Simulation summary

- scheelite-type zirconium orthosilicate, (001) slab, thickness t = 5.3 Å: HSE06@PBE ionization energy 8.65 eV
- Sn3SeS5 (R3), sheet, 2 layers: PBE+D3(BJ) (remark: doubtful) ionization energy 6.65 eV
- lithium hexafluoroaurate (R3̄), (101̄0) slab, thickness t = 4.3 Å: PBE ionization energy 7.41 eV
- Si2N2O (Cmc21), (010) surface, 8.3 Å film: vdW-DF-cx ionization energy 6.61 eV
- Al₂PAs (Cm), (010) slab, thickness t = 7.9 Å: HSE06+D4 ionization energy 6.05 eV
- InGa₂Al₂Sb₅ (R3m), (112̄0) slab, thickness t = 4.4 Å: LDA ionization energy 5.10 eV
- magnesium metagermanate (C2/m), (100) slab, thickness t = 16.0 Å: LDA ionization energy 6.67 eV
- ZnCdTe₂ (I4̄2d), (110) slab, thickness t = 6.7 Å: PBE0@PBE ionization energy 6.08 eV
- rutile chromium dioxide (P4₂/mnm), (001) slab, thickness t = 7.3 Å: WC ionization energy 6.30 eV
- ZrGeO4 (I41/a), (001) surface, 5.3 Å film: r²SCAN ionization energy 7.71 eV
- MgZnO2 (P3m1), (11-20) surface, 8.2 Å film: PBE ionization energy 5.74 eV
- monoclinic hafnium dioxide (P2₁/c), (001) slab, thickness t = 5.3 Å: HSE06 (remark: doubtful: a label or description may not fit the structure that was computed) ionization energy 8.19 eV